Computed values

amorphous InGaZnO4, H atom (neighbours Zn at 1.66 Å (which has 3 O), Zn at 1.81 Å (3 O); nearest O at 2.27 and 2.46 Å) at an O vacancy with one H 2.5 Å away (charge 0; as H on metal; the missing O was bonded to 2 In and 2 Zn; the metals nearest to the vacant site are In at 2.3 Å, Zn at 2.4 Å, Zn at 2.4 Å, In at 2.8 Å and Zn at 2.9 Å); r²SCAN (remark: not checked against measurements; a learned potential made the glass; it may ionize in a larger cell; this form is never the stable one in HSE06); one-third of the trace of the ¹H hyperfine tensor: 22.7 MHz; weakest principal hyperfine coupling to the hydrogen-1 nucleus: 22.2 MHz; intermediate-magnitude principal value of the ¹H hyperfine tensor: 22.3 MHz; principal hyperfine parameter Aii of ¹H (largest in magnitude): 23.6 MHz